With r²SCAN, we obtain for a substitutional beryllium impurity at the silicon site in alpha-quartz silica (P3221) (remark: the spin is unsure) a unpaired electrons (charge 0) of 2, a unpaired electrons (charge -1) of 1 and a unpaired electrons (charge -2) of 0.0.
Calculations on a substitutional palladium impurity at the aluminum site in aluminum nitride with r²SCAN (remark: the spin is unsure) yield a unpaired electrons (charge +2) of 1, a unpaired electrons (charge +1) of 2, a unpaired electrons (charge 0) of 3, a unpaired electrons (charge -1) of 2, a unpaired electrons (charge -2) of 1 and a unpaired electrons (charge -3) of 0.0.
Calculations on nickel at an interstitial site in t-hafnia with r²SCAN (remark: a lower state may be missing) yield a unpaired electrons (charge +3) of 1, a unpaired electrons (charge +2) of 2, a unpaired electrons (charge +1) of 1, a unpaired electrons (charge 0) of 0.0, a unpaired electrons (charge -2) of 0.0 and a local moment on the Ni atom (charge +3, in its PAW sphere) of 0.78 μB.
With r²SCAN, we obtain for Zn on Ga's site in GaAl7N8 (Cm) (an ordered alloy) a unpaired electrons (charge 0) of 1 and a unpaired electrons (charge -1) of 0.0.
With r²SCAN, we obtain for a substitutional manganese impurity at the indium site in cubic indium(III) oxide (24d site, 6-fold O coordination, mean distance 2.19 Å) a unpaired electrons (charge +2) of 2 and a local moment on the Mn atom (charge +2, in its PAW sphere) of 2.37 μB.
With r²SCAN+rVV10, we obtain for a substitutional boron impurity at the selenium site in 2H-tungsten diselenide a unpaired electrons (charge 0) of 1, a unpaired electrons (charge -1) of 0.0 and a local moment on the B atom (charge 0, in its PAW sphere) of 0.05 μB.
Calculations on Co on Al's site in CuAu-ordered GaAlAs2 (P-4m2) (an ordered alloy) with r²SCAN yield a unpaired electrons (charge +2) of 0.0, a unpaired electrons (charge -1) of 3 and a local moment on the Co atom (charge -1, in its PAW sphere) of 2.21 μB.
Calculations on a substitutional lanthanum impurity at the silicon site in zircon-type ZrSiO4 with r²SCAN (remark: the spin is unsure) yield a unpaired electrons (charge +3) of 2, a unpaired electrons (charge +1) of 0.0, a unpaired electrons (charge 0) of 1, a unpaired electrons (charge -1) of 0.0 and a local moment on the La atom (charge +3, in its PAW sphere) of 0.12 μB.
Calculations on tungsten at an interstitial site in gallium nitride with r²SCAN (remark: the spin is unsure; a lower state may be missing) yield a unpaired electrons (charge +5) of 1, a unpaired electrons (charge +4) of 0.0, a unpaired electrons (charge +2) of 2, a unpaired electrons (charge 0) of 0.0, a local moment on the W atom (charge +5, in its PAW sphere) of 0.78 μB and a local moment on the W atom (charge +2, in its PAW sphere) of 1.47 μB.
Calculations on interstitial Ta in h-BN (P63/mmc) with r²SCAN+rVV10 (remark: the spin is unsure; a lower state may be missing) yield a unpaired electrons (charge +2) of 3, a unpaired electrons (charge +1) of 2, a unpaired electrons (charge 0) of 1, a unpaired electrons (charge -1) of 0.0, a local moment on the Ta atom (charge +2, in its PAW sphere) of 1.78 μB and a local moment on the Ta atom (charge +1, in its PAW sphere) of 1.17 μB.
With r²SCAN, we obtain for a substitutional aluminum impurity at the zirconium site in tetragonal zirconium dioxide a unpaired electrons (charge +2) of 1, a unpaired electrons (charge +1) of 0.0 and a unpaired electrons (charge -1) of 0.0.
With r²SCAN, we obtain for boron at an interstitial site in beta-molybdenum disilicide (remark: the spin is unsure; a lower state may be missing) a unpaired electrons (charge +3) of 0.0 and a unpaired electrons (charge +2) of 1.
Calculations on a substitutional ruthenium impurity at the molybdenum site in 3R-molybdenum disulphide with r²SCAN+rVV10 (remark: the spin is unsure) yield a unpaired electrons (charge +2) of 0.0, a unpaired electrons (charge +1) of 1 and a local moment on the Ru atom (charge +1, in its PAW sphere) of 0.31 μB.
With r²SCAN, we obtain for a substitutional cadmium impurity at the aluminum site in aluminum arsenide a unpaired electrons (charge 0) of 1 and a unpaired electrons (charge -1) of 0.0.
Calculations on nitrogen at an interstitial site in fluorite calcium fluoride with r²SCAN (remark: the spin is unsure; a lower state may be missing) yield a unpaired electrons (charge +2) of 1, a unpaired electrons (charge +1) of 2, a unpaired electrons (charge 0) of 1, a unpaired electrons (charge -1) of 2, a unpaired electrons (charge -2) of 1 and a local moment on the N atom (charge +2, in its PAW sphere) of 0.60 μB.
Calculations on titanium at an interstitial site in gallium arsenide with r²SCAN (remark: the spin is unsure; a lower state may be missing) yield a unpaired electrons (charge +2) of 2, a unpaired electrons (charge +1) of 3, a local moment on the Ti atom (charge +2, in its PAW sphere) of 1.41 μB and a local moment on the Ti atom (charge +1, in its PAW sphere) of 1.78 μB.
With r²SCAN, we obtain for a substitutional antimony impurity at the copper site in copper(I) oxide (Pn-3m) (remark: the spin is unsure) a unpaired electrons (charge +2) of 0.0, a unpaired electrons (charge +1) of 1, a unpaired electrons (charge 0) of 2, a unpaired electrons (charge -1) of 1, a unpaired electrons (charge -2) of 0.0 and a local moment on the Sb atom (charge +1, in its PAW sphere) of 0.18 μB.
Calculations on a substitutional germanium impurity at the titanium site in tetragonal BTO with r²SCAN (remark: the perfect host is probably unstable at 0 K) yield a unpaired electrons (charge +1) of 1 and a unpaired electrons (charge 0) of 0.0.
Calculations on a substitutional carbon impurity at the beryllium site in wurtzite beryllium oxide (P63mc) with r²SCAN yield a unpaired electrons (charge +2) of 0.0, a unpaired electrons (charge 0) of 0.0, a unpaired electrons (charge -2) of 0.0, a unpaired electrons (charge -3) of 1, a unpaired electrons (charge -4) of 0.0 and a local moment on the C atom (charge -3, in its PAW sphere) of 0.32 μB.
With r²SCAN+rVV10, we obtain for a substitutional chromium impurity at the cadmium site in wurtzite cadmium selenide a unpaired electrons (charge +2) of 2, a unpaired electrons (charge +1) of 3, a unpaired electrons (charge 0) of 4, a local moment on the Cr atom (charge +2, in its PAW sphere) of 2.38 μB, a local moment on the Cr atom (charge +1, in its PAW sphere) of 2.89 μB and a local moment on the Cr atom (charge 0, in its PAW sphere) of 3.37 μB.
With r²SCAN, we obtain for a substitutional tin impurity at the germanium site in alpha-quartz germania a unpaired electrons (charge +1) of 1 and a unpaired electrons (charge 0) of 0.0.
Calculations on a substitutional lithium impurity at the gallium site in β-gallium(III) oxide (C2/m) (4i site, CN = 4 (O), mean d = 1.85 Å) with r²SCAN (remark: the spin is unsure) yield a unpaired electrons (charge 0) of 2.
Calculations on a substitutional cobalt impurity at the magnesium site in magnesium oxide with r²SCAN yield a unpaired electrons (charge +2) of 1, a unpaired electrons (charge +1) of 0.0, a unpaired electrons (charge 0) of 3, a unpaired electrons (charge -1) of 2, a local moment on the Co atom (charge +2, in its PAW sphere) of 0.95 μB and a local moment on the Co atom (charge 0, in its PAW sphere) of 2.64 μB.
Calculations on manganese at an interstitial site in α-germanium telluride with r²SCAN+rVV10 (remark: a lower state may be missing) yield a unpaired electrons (charge +2) of 5, a unpaired electrons (charge +1) of 4, a local moment on the Mn atom (charge +2, in its PAW sphere) of 4.07 μB and a local moment on the Mn atom (charge +1, in its PAW sphere) of 3.82 μB.